First-principles data

r2SCAN on r2SCAN+rVV10 geometries gives the reaction B-N + HCl → B-Cl + H-N of one molecule with one B-N bond in amorphous sp² network of BN (for the bond with the lowest-lying transition state identified) (remark: barely checked against measurements; the glass is a bond-switching model; probably about 0.2 eV too low, to judge by coupled cluster on molecules; the molecule may have easier ways to react) an activation barrier (from the molecule's lowest state beside the bond) of 0.02 eV.